Calculated properties

We ran rVV10 on AgAuSn4 in P4/mmm and found that its calculated band gap is 0.0 eV.